Calculated properties

We ran DFT (r2SCAN) on Ga4 Ir3 Mg1 Y2 [#115] and found that its electric field gradient V<sub>zz</sub> at Y is 6.60 ×10²¹ V/m², its Y-site field-gradient asymmetry parameter is 0.23, its electric field gradient V<sub>zz</sub> at Mg is 1.14 ×10²¹ V/m², its Mg-site field-gradient asymmetry parameter is 0.00, its absolute value of the nuclear quadrupole coupling constant of magnesium is 5.51 MHz and its maximum magnesium nuclear quadrupole resonance (NQR) frequency is 1.65 MHz.
When Al1 Ru5 Sc2 Si2 [#127] is calculated with DFT (r2SCAN), the electric field gradient V<sub>zz</sub> at Sc is -2.91 ×10²¹ V/m², the Sc-site field-gradient asymmetry parameter is 0.59, the absolute value of the nuclear quadrupole coupling constant of scandium is 15.5 MHz, the maximum scandium nuclear quadrupole resonance (NQR) frequency is 3.20 MHz, the electric field gradient V<sub>zz</sub> at Al is 0.91 ×10²¹ V/m² and the Al-site field-gradient asymmetry parameter is 0.00.
We ran DFT (r2SCAN) on SrAt<sub>2</sub>·2H<sub>2</sub>O [#15] and found that its electric field gradient V<sub>zz</sub> at Sr is 6.12 ×10²¹ V/m², its Sr-site field-gradient asymmetry parameter is 0.67, its absolute value of the nuclear quadrupole coupling constant of strontium is 45.1 MHz, its maximum strontium nuclear quadrupole resonance (NQR) frequency is 7.25 MHz, its electric field gradient V<sub>zz</sub> at O is -13.2 ×10²¹ V/m² and its O-site field-gradient asymmetry parameter is 0.81.
When Au1 In2 Ti3 [#123] is calculated with DFT (r2SCAN), the electric field gradient V<sub>zz</sub> at In is -14.6 ×10²¹ V/m², the In-site field-gradient asymmetry parameter is 0.00, the absolute value of the nuclear quadrupole coupling constant of indium is 272 MHz and the maximum indium nuclear quadrupole resonance (NQR) frequency is 45.3 MHz.
We ran DFT (r2SCAN) on Bi1 O4 P1 [#31] and found that its electric field gradient V<sub>zz</sub> at Bi is -23.0 ×10²¹ V/m², its Bi-site field-gradient asymmetry parameter is 0.29, its absolute value of the nuclear quadrupole coupling constant of bismuth is 235 MHz, its maximum bismuth nuclear quadrupole resonance (NQR) frequency is 38.9 MHz, its electric field gradient V<sub>zz</sub> at P is 1.84 ×10²¹ V/m² and its P-site field-gradient asymmetry parameter is 0.72.
We ran r²SCAN+rVV10 on La14CSb8O7 [P4bm] and found that its electric field gradient V<sub>zz</sub> at C is 0.36 ×10²¹ V/m² and its C-site field-gradient asymmetry parameter is 0.00.
We ran DFT (r2SCAN) on Sc4 Sn1 Zn3 [#166] and found that its electric field gradient V<sub>zz</sub> at Sn is 1.16 ×10²¹ V/m² and its Sn-site field-gradient asymmetry parameter is 0.00.
When Cu2 Pt3 Ti1 [#65] is calculated with DFT (r2SCAN), the electric field gradient V<sub>zz</sub> at Ti is 1.83 ×10²¹ V/m², the Ti-site field-gradient asymmetry parameter is 0.90, the absolute value of the nuclear quadrupole coupling constant of titanium is 10.9 MHz, the maximum titanium nuclear quadrupole resonance (NQR) frequency is 2.14 MHz, the electric field gradient V<sub>zz</sub> at Cu is -1.67 ×10²¹ V/m² and the Cu-site field-gradient asymmetry parameter is 0.21.
When Au6 Sn1 Sr2 Zn1 [#12] is calculated with DFT (r2SCAN), the electric field gradient V<sub>zz</sub> at Sr is 0.84 ×10²¹ V/m², the Sr-site field-gradient asymmetry parameter is 0.49, the absolute value of the nuclear quadrupole coupling constant of strontium is 6.16 MHz, the maximum strontium nuclear quadrupole resonance (NQR) frequency is 1.01 MHz, the electric field gradient V<sub>zz</sub> at Zn is -6.16 ×10²¹ V/m² and the Zn-site field-gradient asymmetry parameter is 0.33.
We ran r²SCAN+rVV10 on Cs2AgCuCl4 [Fddd] and found that its electric field gradient V<sub>zz</sub> at Cs is -8.92 ×10²¹ V/m², its Cs-site field-gradient asymmetry parameter is 0.34, its absolute value of the nuclear quadrupole coupling constant of cesium is 0.740 MHz, its maximum cesium nuclear quadrupole resonance (NQR) frequency is 0.157 MHz, its electric field gradient V<sub>zz</sub> at Ag is 2.83 ×10²¹ V/m² and its Ag-site field-gradient asymmetry parameter is 0.79.
When Ca1 Mg2 N4 W1 [#31] is calculated with DFT (r2SCAN), the electric field gradient V<sub>zz</sub> at Ca is -2.47 ×10²¹ V/m², the Ca-site field-gradient asymmetry parameter is 0.11, the absolute value of the nuclear quadrupole coupling constant of calcium is 2.44 MHz, the maximum calcium nuclear quadrupole resonance (NQR) frequency is 0.522 MHz, the electric field gradient V<sub>zz</sub> at Mg is 0.62 ×10²¹ V/m² and the Mg-site field-gradient asymmetry parameter is 0.19.
When elpasolite Cs2KLuF6 is calculated with DFT (r2SCAN), the electric field gradient V<sub>zz</sub> at Cs is 0.00 ×10²¹ V/m², the electric field gradient V<sub>zz</sub> at K is 0.00 ×10²¹ V/m², the electric field gradient V<sub>zz</sub> at Lu is 0.00 ×10²¹ V/m², the electric field gradient V<sub>zz</sub> at F is 0.66 ×10²¹ V/m² and the F-site field-gradient asymmetry parameter is 0.00.
When Mg2Ni3Ga4 [Fmmm] is calculated with DFT (r2SCAN), the electric field gradient V<sub>zz</sub> at Mg is -0.47 ×10²¹ V/m², the Mg-site field-gradient asymmetry parameter is 0.94, the absolute value of the nuclear quadrupole coupling constant of magnesium is 2.25 MHz, the maximum magnesium nuclear quadrupole resonance (NQR) frequency is 0.602 MHz, the electric field gradient V<sub>zz</sub> at Ga is -7.41 ×10²¹ V/m² and the Ga-site field-gradient asymmetry parameter is 0.46.
We ran r²SCAN+rVV10 on C<sub>12</sub>H<sub>6</sub>N<sub>4</sub>O<sub>2</sub>S [#2] and found that its electric field gradient V<sub>zz</sub> at S is 5.61 ×10²¹ V/m², its S-site field-gradient asymmetry parameter is 0.10, its absolute value of the nuclear quadrupole coupling constant of sulfur is 9.42 MHz and its maximum sulfur nuclear quadrupole resonance (NQR) frequency is 4.72 MHz.
When Hf3Nb2Sn3 [P63/mcm] is calculated with DFT (r2SCAN), the electric field gradient V<sub>zz</sub> at Hf is -8.49 ×10²¹ V/m², the Hf-site field-gradient asymmetry parameter is 0.72, the absolute value of the nuclear quadrupole coupling constant of hafnium is 692 MHz, the maximum hafnium nuclear quadrupole resonance (NQR) frequency is 140 MHz, the electric field gradient V<sub>zz</sub> at Nb is -6.87 ×10²¹ V/m² and the Nb-site field-gradient asymmetry parameter is 0.00.
When K4 S8 U3 Y1 [#166] is calculated with r²SCAN+rVV10, the electric field gradient V<sub>zz</sub> at Y is 1.59 ×10²¹ V/m² and the Y-site field-gradient asymmetry parameter is 0.00.
When NbRuPd2 [Pmma] is calculated with DFT (r2SCAN), the electric field gradient V<sub>zz</sub> at Nb is -2.47 ×10²¹ V/m², the Nb-site field-gradient asymmetry parameter is 0.91, the absolute value of the nuclear quadrupole coupling constant of niobium is 19.1 MHz, the maximum niobium nuclear quadrupole resonance (NQR) frequency is 2.96 MHz, the electric field gradient V<sub>zz</sub> at Ru is -4.78 ×10²¹ V/m² and the Ru-site field-gradient asymmetry parameter is 0.61.
When As4 Pd4 Ti1 Zr2 [#6] is calculated with DFT (r2SCAN), the electric field gradient V<sub>zz</sub> at Ti is -1.77 ×10²¹ V/m², the Ti-site field-gradient asymmetry parameter is 0.33, the absolute value of the nuclear quadrupole coupling constant of titanium is 10.6 MHz and the maximum titanium nuclear quadrupole resonance (NQR) frequency is 2.24 MHz.
We ran DFT (r2SCAN) on Fe1 Nb14 W1 [#65] and found that its electric field gradient V<sub>zz</sub> at W is 15.7 ×10²¹ V/m² and its W-site field-gradient asymmetry parameter is 0.44.
We ran DFT (r2SCAN) on Ag1 Al2 Ni1 [#123] and found that its electric field gradient V<sub>zz</sub> at Al is 0.78 ×10²¹ V/m², its Al-site field-gradient asymmetry parameter is 0.00, its absolute value of the nuclear quadrupole coupling constant of aluminum is 2.75 MHz and its maximum aluminum nuclear quadrupole resonance (NQR) frequency is 0.824 MHz.
We ran DFT (r2SCAN) on Cu6 Rh1 Sr2 Zn1 [#12] and found that its electric field gradient V<sub>zz</sub> at Zn is -9.86 ×10²¹ V/m², its Zn-site field-gradient asymmetry parameter is 0.15, its absolute value of the nuclear quadrupole coupling constant of zinc is 29.1 MHz and its maximum zinc nuclear quadrupole resonance (NQR) frequency is 8.69 MHz.
When Br6 Mg1 Zn2 [#15] is calculated with r²SCAN+rVV10, the electric field gradient V<sub>zz</sub> at Mg is -0.28 ×10²¹ V/m², the Mg-site field-gradient asymmetry parameter is 0.94, the absolute value of the nuclear quadrupole coupling constant of magnesium is 1.34 MHz, the maximum magnesium nuclear quadrupole resonance (NQR) frequency is 0.359 MHz, the electric field gradient V<sub>zz</sub> at Zn is 2.14 ×10²¹ V/m² and the Zn-site field-gradient asymmetry parameter is 0.18.
We ran DFT (r2SCAN) on Au4 Si1 Sr2 Zn3 [#115] and found that its electric field gradient V<sub>zz</sub> at Sr is -0.48 ×10²¹ V/m², its Sr-site field-gradient asymmetry parameter is 0.93, its absolute value of the nuclear quadrupole coupling constant of strontium is 3.52 MHz, its maximum strontium nuclear quadrupole resonance (NQR) frequency is 0.544 MHz, its electric field gradient V<sub>zz</sub> at Si is -1.37 ×10²¹ V/m² and its Si-site field-gradient asymmetry parameter is 0.00.
We ran r²SCAN+U on Co3 F11 Li4 O1 [#1] and found that its electric field gradient V<sub>zz</sub> at O is -5.09 ×10²¹ V/m², its O-site field-gradient asymmetry parameter is 0.24, its absolute value of the nuclear quadrupole coupling constant of oxygen is 3.15 MHz and its maximum oxygen nuclear quadrupole resonance (NQR) frequency is 0.934 MHz.
We ran r²SCAN+rVV10 on As1 Ba1 Bi1 Ca2 [#99] and found that its electric field gradient V<sub>zz</sub> at Ba is -6.72 ×10²¹ V/m², its Ba-site field-gradient asymmetry parameter is 0.00, its absolute value of the nuclear quadrupole coupling constant of barium is 38.4 MHz, its maximum barium nuclear quadrupole resonance (NQR) frequency is 19.2 MHz, its electric field gradient V<sub>zz</sub> at Ca is -4.92 ×10²¹ V/m² and its Ca-site field-gradient asymmetry parameter is 0.22.
When Cr1 Cs2 Cu2 Te4 [#12] is calculated with r²SCAN+rVV10, the electric field gradient V<sub>zz</sub> at Cs is -8.64 ×10²¹ V/m², the Cs-site field-gradient asymmetry parameter is 0.21, the absolute value of the nuclear quadrupole coupling constant of cesium is 0.717 MHz, the maximum cesium nuclear quadrupole resonance (NQR) frequency is 0.153 MHz, the electric field gradient V<sub>zz</sub> at Cu is 2.65 ×10²¹ V/m² and the Cu-site field-gradient asymmetry parameter is 0.90.
When As2 Sb3 [#166] is calculated with r²SCAN+rVV10, the electric field gradient V<sub>zz</sub> at As is -0.44 ×10²¹ V/m², the As-site field-gradient asymmetry parameter is 0.00, the absolute value of the nuclear quadrupole coupling constant of arsenic is 3.34 MHz and the maximum arsenic nuclear quadrupole resonance (NQR) frequency is 1.67 MHz.
When Rb2ZrAs2S6 [P-3] is calculated with r²SCAN+rVV10, the electric field gradient V<sub>zz</sub> at S is 15.1 ×10²¹ V/m², the S-site field-gradient asymmetry parameter is 0.08, the absolute value of the nuclear quadrupole coupling constant of sulfur is 25.3 MHz and the maximum sulfur nuclear quadrupole resonance (NQR) frequency is 12.7 MHz.
We ran DFT (r2SCAN) on B2 Ni7 Sc3 [#166] and found that its electric field gradient V<sub>zz</sub> at B is -0.48 ×10²¹ V/m², its B-site field-gradient asymmetry parameter is 0.00, its absolute value of the nuclear quadrupole coupling constant of boron is 0.473 MHz and its maximum boron nuclear quadrupole resonance (NQR) frequency is 0.237 MHz.
When Rb3 Te6 Ti1 Y2 [#12] is calculated with r²SCAN+rVV10, the electric field gradient V<sub>zz</sub> at Y is 0.53 ×10²¹ V/m², the Y-site field-gradient asymmetry parameter is 0.31, the electric field gradient V<sub>zz</sub> at Ti is -7.70 ×10²¹ V/m², the Ti-site field-gradient asymmetry parameter is 0.56, the absolute value of the nuclear quadrupole coupling constant of titanium is 46.0 MHz and the maximum titanium nuclear quadrupole resonance (NQR) frequency is 9.54 MHz.
We ran DFT (r2SCAN) on Al2 Ru1 Sc5 [#55] and found that its electric field gradient V<sub>zz</sub> at Ru is -9.20 ×10²¹ V/m², its Ru-site field-gradient asymmetry parameter is 0.77, its absolute value of the nuclear quadrupole coupling constant of ruthenium is 102 MHz, its maximum ruthenium nuclear quadrupole resonance (NQR) frequency is 28.1 MHz, its electric field gradient V<sub>zz</sub> at Al is 1.89 ×10²¹ V/m² and its Al-site field-gradient asymmetry parameter is 0.16.
We ran DFT (r2SCAN) on Al1 Au3 Y2 [#69] and found that its electric field gradient V<sub>zz</sub> at Al is 5.05 ×10²¹ V/m², its Al-site field-gradient asymmetry parameter is 0.07, its absolute value of the nuclear quadrupole coupling constant of aluminum is 17.9 MHz and its maximum aluminum nuclear quadrupole resonance (NQR) frequency is 5.37 MHz.